rhombohedral Cs₂ZrBr₃I₃ in R3m; PBEsol (remark: doubtful); electron effective mass: 1.24 electron masses
orthorhombic Cs₂SnBr₃I₃ in Fmm2, biaxial ε∥ = -2.4%, (100) plane; HSE06@PBE; calculated band gap: 1.34 eV; vs experimental value: unstrained Cs2SnBr3I3 (cubic, Fm-3m): band gap = 1.43 eV